Calculated properties

We ran HSE06 on r2SCAN geometries on an O atom (bonded to 2 Ga and 1 Zn; 3.43 Å from the defect) at an O vacancy holding one H (charge -1; as H on metal; the missing O was bonded to 4 Zn; nearest metals Zn at 1.5 Å, Zn at 1.7 Å, In at 2.1 Å, Zn at 2.7 Å and Zn at 3.3 Å) in amorphous In-Ga-Zn oxide (In:Ga:Zn = 1:1:4) (remark: such values missed their lab check; a learned potential made the glass; it may ionize in a larger cell; metals trap two of the electrons, and in HSE06 such forms are almost never as stable as charge +1) and found that its ¹⁷O QCC (C_Q) is 5.16 MHz. When an O atom (bonded to 3 In and 1 Zn; 3.04 Å from the defect) at interstitial H (charge -1; as a hydroxyl; nearest metals In at 2.6 Å, Zn at 2.7 Å, In at 2.7 Å, In at 2.7 Å and In at 2.8 Å) in amorphous In-Ga-Zn oxide (In:Ga:Zn = 2:1:2) is calculated with HSE06 on r2SCAN geometries (remark: such values missed their lab check; a learned potential made the glass; it may ionize in a larger cell; metals trap two of the electrons, and in HSE06 such forms are almost never as stable as charge +1; includes a lasting rearrangement of the glass), the ¹⁷O QCC (C_Q) is 0.77 MHz. We ran HSE06 on r2SCAN geometries on an O atom (bonded to 2 In and 1 Zn; 3.84 Å from the defect) at interstitial H (charge -1; as a hydroxyl; nearest metals Zn at 2.4 Å, Zn at 2.5 Å, In at 2.8 Å, In at 2.9 Å and In at 2.9 Å) in amorphous In-Ga-Zn oxide (In:Ga:Zn = 2:2:1) (remark: such values missed their lab check; a learned potential made the glass; metals trap two of the electrons, and in HSE06 such forms are almost never as stable as charge +1; includes a lasting rearrangement of the glass) and found that its ¹⁷O QCC (C_Q) is -3.93 MHz. When an O atom (bonded to 3 In and 1 Ga; to 2 In, 1 Ga and 1 Zn without the defect; 2.79 Å from the defect) at an O vacancy holding two H (charge 0; as two H on metals; the missing O was bonded to 1 In, 1 Ga and 1 Zn; nearest metals Zn at 1.5 Å, Ga at 2.0 Å, In at 2.2 Å, Ga at 2.8 Å and Zn at 3.7 Å) in amorphous In-Ga-Zn oxide (In:Ga:Zn = 2:1:1) is calculated with LAK on r2SCAN geometries (remark: such values missed their lab check; a learned potential made the glass), the ¹⁷O QCC (C_Q) is 4.77 MHz. When an O atom (bonded to 3 In; to 4 In without the defect; 1.53 Å from the defect) at interstitial H (charge +1; as a hydroxyl; nearest metals Zn at 2.3 Å, Zn at 2.3 Å, Zn at 2.5 Å, In at 2.6 Å and In at 2.7 Å) in amorphous oxide with a metal composition of In:Ga:Zn = 3:1:2 is calculated with LAK on r2SCAN geometries (remark: such values missed their lab check; a learned potential made the glass; the sign means little, as η is near 1), the ¹⁷O QCC (C_Q) is 2.56 MHz. We ran LAK on r2SCAN geometries on an O atom (bonded to 1 In and 3 Zn; 3.08 Å from the defect) at interstitial H (charge -1; as H on metal; nearest metals Zn at 1.6 Å, In at 2.0 Å, Zn at 2.3 Å, Zn at 2.8 Å and In at 3.3 Å) in amorphous In-Zn mixed oxide with a molar In-to-Zn ratio of 1:2 (remark: such values missed their lab check; a learned potential made the glass; usually not the lowest form at this charge) and found that its ¹⁷O QCC (C_Q) is -1.40 MHz. When an O atom (bonded to 2 In, 1 Ga and 1 Zn; to 1 In, 1 Ga and 1 Zn without the defect; 3.30 Å from the defect) at interstitial H (charge -1; as a hydroxyl; nearest metals Ga at 2.2 Å, Zn at 2.4 Å, Ga at 2.4 Å, In at 2.9 Å and Ga at 3.0 Å) in a-InGaZnO₄ is calculated with r²SCAN (remark: such values missed their lab check; a learned potential made the glass; metals trap two of the electrons, and in HSE06 such forms are almost never as stable as charge +1; includes a lasting rearrangement of the glass), the ¹⁷O QCC (C_Q) is 2.26 MHz and the η (EFG) is 0.87. We ran HSE06 on r2SCAN geometries on an O atom (bonded to 1 Ga and 3 Zn at 1.83 to 2.06 Å) in amorphous Ga-Zn mixed oxide with a molar Ga-to-Zn ratio of 1:5 (defect-free, melt-quenched sample 2) (remark: such values missed their lab check; a learned potential made the glass) and found that its ¹⁷O QCC (C_Q) is -2.83 MHz.